First-principles data

crystal & case & method & remark & result \\
\hline
gaseous TiF(OH)2 & name: fluorodihydroxotitanium & CCSD(T)//ωB97X-D3(BJ) & not checked against measurements; a large triples correction & vertical ionization energy 8.25 eV \\
gaseous AlCpH2 & name: (cyclopentadienyl)dihydridoaluminium & B2GP-PLYP-D3(BJ)//ωB97X-D3(BJ) & not checked against measurements & vertical ionization energy 8.53 eV; adiabatic ionization energy (AIE) 8.27 eV \\
gaseous SbOBr2 & name: dibromooxoantimony & CCSD(T)//ωB97X-D3(BJ) & not checked against measurements; not a one-electron transition, so may not be a spectrum's first strong band & vertical ionization energy 10.20 eV \\
gaseous GeCl4 & name: germanium tetrachloride & CCSD(T)//ωB97X-D3(BJ) & - & vertical ionization energy 12.12 eV \\
gaseous NHSiMe3 & name: trimethylsilylaminyl radical & r2SCAN-D4//ωB97X-D3(BJ) & not checked against measurements & vertical ionization energy 9.25 eV; adiabatic ionization energy (AIE) including structural rearrangement of the cation 5.78 eV; vertical EA 1.20 eV; vertical detachment energy (VDE) of the anion 1.99 eV \\
gaseous AlMeCl & name: chloro(methyl)aluminium & CCSD(T)//ωB97X-D3(BJ) & not checked against measurements & vertical ionization energy 7.82 eV; vertical EA 1.21 eV; adiabatic electron affinity (AEA) 1.59 eV; vertical detachment energy (VDE) of the anion 1.94 eV \\
gaseous GaH2Me & name: dihydrido(methyl)gallium & PBE0-D3(BJ)//ωB97X-D3(BJ) & - & vertical ionization energy 10.25 eV \\
gaseous SOBr2 & name: thionyl bromide & PBE0-D3(BJ)//ωB97X-D3(BJ) & not checked against measurements & vertical ionization energy 10.42 eV; adiabatic ionization energy (AIE) 10.12 eV; vertical EA 1.19 eV; adiabatic electron affinity (AEA) 2.73 eV; vertical detachment energy (VDE) of the anion 4.41 eV \\